Simulation summary

When triclinic Cd4RbCs3O2Se4 (P1, No. 1) is calculated with r²SCAN, the mean atomic volume is 29.3 Å3/atom.

We ran r2SCAN+rVV10 on CaTlI3 (P21/m) and found that its conduction-band effective mass is 0.63 mₑ.

When the neutral Pd self-interstitial in trigonal In2CuNiPd (P3m1, No. 156) (supercell size: 30 atoms, reference: pure elements) is calculated with HSE (remark: doubtful: it includes the strain energy of another functional's geometry), the formation energy is -1.98 eV.

We ran GGA-PBEsol on orthorhombic Cs2S(001) (Pnma, No. 62) (15.4 Å thick film) and found that its ionization energy is 2.77 eV.

We ran WC on trigonal TlAg2NaSe2(11-20) (P-3m1, No. 164) (8.9 Å thick film) and found that its ionization energy is 4.55 eV.

We ran MACE-MPA-0 (machine-learned potential) on rhombohedral Zn2Co3Ge2 (R-3m, No. 166) and found that its formation energy from the elements is -0.16 eV/atom.

We ran GGA-PBEsol on tetragonal Zn2CoSc3(110) (P4/mmm, No. 123) (9.0 Å thick film) and found that its surface energy per unit area is 1.47 J m-2.

When α-cristobalite SiO2 (P41212, No. 92) is calculated with HSE, the unit-cell parameter a is 5.070 Å, the unit-cell edge length c is 7.086 Å, the ρ_calc is 2.191 g/cm³, the mean nearest-neighbor separation is 1.609 Å and the shortest interatomic contact is 1.609 Å. In experiments on SiO2 (P41212), a = 4.971, c = 6.918 Å (tetragonal) and the density is 2.26 g/cm³ (cristobalite, X-ray density, phase in fly ash sintered at 1200 C, X-ray diffraction).

We ran HSE on tetragonal AlZn2BaGe(100) (I4mm, No. 107) (13.3 Å thick film) (remark: doubtful: it includes the strain energy of another functional's geometry) and found that its surface energy per unit area is 0.79 J m-2.

When monoclinic W4Zn3MgN8 (C2/m, No. 12) is calculated with N12 (remark: doubtful: it includes the strain energy of another functional's geometry), the energy of mixing ΔE_mix (reference states: MgWN2 and ZnWN2, both in space group P63/mmc) is -0.744 meV/atom.

When tetragonal Co5BSi2(101) (I4/mcm, No. 140) (3.8 Å thick film) is calculated with GGA-PBEsol, the magnetic moment is 0.59 μ_B/atom.

We ran GGA-PBEsol on a P-for-O substitution (site 1 of 2) in ramsdellite TiO2 (Pnma, No. 62) (1 out of 16) (remark: doubtful: the moment doesn't fit the electron count, so bands are partly filled on this k-mesh) and found that its M_tot per cell is 0.875 Bohr magnetons and its max. atomic spin moment m_s is 0.379 Bohr magnetons.

We ran r²SCAN on an Y-for-Lu substitution in Al5Lu3O12 garnet (1 out of 12) and found that its ΔE_sub is -0.14 eV.

We ran HSE on monoclinic Y2La16Mg9 (Cm, No. 8) (well-separated dopants) and found that its density of states within about 0.4 eV of the Fermi energy is 0.957 states/eV per atom.

When monoclinic MoTi3N4 (C2/m, No. 12) is calculated with SOGGA, the mean atomic volume is 9.4 Å3/atom.

We ran r2SCAN+SOC on hexagonal RhTiAs(10-10) (P-62m, No. 189) (16.7 Å thick film) (remark: doubtful: it includes the strain energy of another functional's geometry) and found that its surface energy per unit area is 1.99 J m-2.